Simulation summary

We ran a collision-limit estimate on r2SCAN-D4//PBE0-D3(BJ) on the gas-phase reaction InCl2(OMe) → InCl(OMe) + Cl (remark: not checked against measurements) and found that its maximum possible log10 k∞ at 200 °C, k∞ in s⁻¹ is -22.1, its maximum possible log10 k∞ at 300 °C, k∞ in s⁻¹ is -15.3 and its maximum possible log10 k∞ at 400 °C, k∞ in s⁻¹ is -10.6. When Gd-Ta co-doped m-HfO2 (P21/c), 6.25 cat% Gd and 6.25 cat% Ta (no applied stress, one SQS realization with cell contents Hf28Gd2Ta2O64) is calculated with r2SCAN+rVV10 (remark: not checked against measurements), the shortest pseudocubic lattice parameter is 5.104 angstrom, the median of the three pseudocubic lattice parameters is 5.203 angstrom and the largest pseudocubic lattice parameter is 5.266 angstrom.